Simulation summary

ordered Sn0.125Si0.875 (P-4m2), neutral tin-on-silicon antisite (site 1 of 4), 32-site supercell
functional: optB86b-vdW
theoretical width of the largest electronic gap close to E_F: 0.247 eV
theoretical energy separation between the highest filled and lowest empty states: 0.247 eV

LiGeNbO5 (Pnma)
functional: PBEsol
theoretical width of the largest electronic gap close to E_F: 3.511 eV
theoretical energy separation between the highest filled and lowest empty states: 3.511 eV